* YMgB [Cmcm]: r2SCAN reflectance at a wavelength of 450 nm 57 %, reflectance at a wavelength of 550 nm 59 %, reflectance at a wavelength of 633 nm 62 %, reflectance at a wavelength of 650 nm 63 %
* Nb4BBi2 [I4/m]: r2SCAN interband part of Im ε(ω) at a photon energy of 0.5 eV 57, interband part of Im ε(ω) at a photon energy of 0.75 eV 44, interband part of Im ε(ω) at a photon energy of 1 eV 30, interband part of Im ε(ω) at a photon energy of 1.25 eV 26, interband part of Im ε(ω) at a photon energy of 1.5 eV 24, interband part of Im ε(ω) at a photon energy of 2 eV 28